Simulation summary

Crystal; Symmetry; Functional; Result
VSbSe₄; C2/m, monoclinic; r²SCAN+rVV10; "B/G 1.68; longitudinal speed of sound 3.38 km/s; transverse speed of sound 1.95 km/s; average sound velocity 2.16 km/s; Debye temperature TD 222 K; minimum phonon thermal conductivity 0.48 W m⁻¹ K⁻¹"
Na₃CeSm₂S₆; C2/m, monoclinic; r2SCAN; "me* along b 0.71 m_e; conduction-band effective mass along a 0.71 m_e; effective electron mass along c* 0.76 m_e"
Ir₄PdIn₅; P4/mmm, tetragonal; r2SCAN; "electron occupation of the 5p subshell per indium atom 2.1; centre of gravity of the occupied In 5p states with respect to the Fermi energy -4.56 eV"
SiBPN₄; R3, rhombohedral; r2SCAN; average volume per atom 12 Å³/atom